Simulation summary

formula; space group; theory; distance to the convex hull [meV atom⁻¹]; atomisation energy per atom [eV/atom]; ρ_calc [g/cm3]; formation energy with SOC [eV/atom]
Na3WO4Cl; P4/nmm, tetragonal; r2SCAN; 3; 4.93; 3.95; -2.277